Computed values

| formula | space group | method | result |
|---|---|---|---|
| triclinic CoTa₃(PO₄)₆ | P1, no. 1 | r²SCAN+U | mean Bader charge (Co) 1.97 e; mean Bader charge (Ta) 3.18 e; mean Bader charge (P) 3.92 e; mean Bader charge (O) -1.46 e |
| monoclinic CuMnV₄O₁₂ | C2, no. 5 | r²SCAN+U shifted to the HSE06 gap | refractive index at long wavelengths 2.22; electronic permittivity 4.91; refractive index at 589 nm 1.71; birefringence at long wavelengths 0.274; birefringence at 589 nm 1.519; onset of direct absorption at 1 per μm 1.90 eV |
| triclinic C₂₆H₂₂N₆ | P1̄, no. 2 | r²SCAN+rVV10 | distance to the next valence band 0.20 eV |
| monoclinic Cu₂SeF | C2/m, no. 12 | r2SCAN | permittivity at 633 nm (ε1) -0.97; permittivity at 633 nm (ε2) 3.6 |
| rhombohedral Er₇IrI₁₂ | R3̄, no. 148 | r²SCAN+rVV10 | volume 36.1 Å³/atom |
| rhombohedral CrMnFeAl | R3m, no. 160 | r2SCAN | mean Bader charge (Cr) 0.24 e; mean Bader charge (Mn) -0.41 e; mean Bader charge (Fe) -0.91 e; mean Bader charge (Al) 1.08 e |
| orthorhombic MgIr₄B₃ | Pmmm, no. 47 | r2SCAN | shear modulus 116 GPa; Young's modulus 301 GPa; Poisson ratio 0.30; density 14.5 g/cm³; hydrostatic bulk modulus 247 GPa; universal anisotropy index 0.71 |
| 1:2 ordered perovskite barium magnesium niobate | - | r2SCAN | electrons per atom (filled shells, Ba 5p) 5.9; band centre from the valence band top (filled shells, Ba 5p) -10.30 eV; electrons per atom (filled shells, Nb 4d) 2.6; band centre from the valence band top (filled shells, Nb 4d) -3.25 eV; electrons per atom (filled shells, O 2p) 5.1; band centre from the valence band top (filled shells, O 2p) -1.83 eV |
| triclinic Ag₆BiF₁₂ | P1̄, no. 2 | r2SCAN | mean electron mass 14.00 m_e |
| monoclinic RhSbTe | P2₁/c, no. 14 | r2SCAN | energy of formation -0.56 eV/atom |
| orthorhombic Mg₃Co₂P₂ | Cmcm, no. 63 | r2SCAN | volume 14.4 Å³/atom |
| tetragonal Fe₂TiIn | P4/mmm, no. 123 | r2SCAN | wavelength (dip in reflectance) 480 nm; reflectance (dip in reflectance) 45 % |